At the GGA-PBEsol level, LaLuY2O6 in Pm, #6 ([010] axis strained by -3%, remaining dimensions unchanged) (remark: doubtful) shows a reciprocal of the direction-averaged inverse hole effective mass of 1.063 m₀.
At the DFT-LDA level, Pb2TiHfO6 in Pmm2 (-3% biaxial strain in the (001) plane) (remark: doubtful) shows a reciprocal of the direction-averaged inverse hole effective mass of 0.442 m₀.
At the GGA-PBE level, ScAlN2 in P-6m2, #187 (lattice fixed to that of GaAlN2) shows a reciprocal of the direction-averaged inverse hole effective mass of 0.360 m₀.
According to GGA-PBE, PtPdF8 in C2, #5 (+1% [100] uniaxial strain) (remark: doubtful) has a reciprocal of the direction-averaged inverse hole effective mass of 3.346 m₀.
At the optB88-vdW level, Cu3In2AlO6 in C2/m, #12 (+1% [100] uniaxial strain) (remark: doubtful) shows a reciprocal of the direction-averaged inverse hole effective mass of 4.393 m₀.
At the GGA-PBE level, SrZn2N2 in P-3m1, #164 shows a reciprocal of the direction-averaged inverse hole effective mass of 0.179 m₀.
According to GLLB-SC, Si2GeO6 in C222, #21 (at 20 GPa) has a reciprocal of the direction-averaged inverse hole effective mass of 1.551 m₀.
At the PBEsol+D3(BJ) level, Mg4STe3 in P-4m2 (remark: doubtful) shows a reciprocal of the direction-averaged inverse hole effective mass of 0.446 m₀.